ZnTe (space group F-43m), +0.75% biaxial strain in the (001) plane
functional: bond-order (force field)
strain-induced change in total energy: 0.622 meV/atom
direction-averaged in-plane stress σ_ip (positive for tension): 0.478 GPa